Computed values

Sr3SiO (010) (Pnma) on MgS (100) (Fm-3m) was studied in r2SCAN+rVV10 with HSE06 band edges, where its valence band offset ΔEv (positive if lower in MgS) equals 3.37 eV and its conduction band offset ΔEc (positive if lower in MgS) equals 0.215 eV.
Within r2SCAN+rVV10, Fd-3m ZnGa2O4(111) on P63/mmc MoSe2(0001) is found to have a work of interfacial separation of 0.814 J/m2, a minimum distance across the interface d_min of 2.34 Å and a dipole potential step across the interface of 0.728 eV.
Within r2SCAN+rVV10 with HSE06 band edges, MgF2 (100) (P4_2/mnm) on BaHfN2 (001) (P4/nmm), lattice match 2 is found to have a valence band offset ΔEv (positive if lower in BaHfN2) of -8.69 eV and a conduction band offset ΔEc (positive if lower in BaHfN2) of -1.20 eV.
Within r2SCAN+rVV10 with HSE06 band edges, P4/mmm FePt(001) on P4/nmm Bi2OS2(001) (remark: this method failed a lab check: a barrier's change between two metals on one substrate) is found to have a p-type Schottky barrier height of 1.68 eV.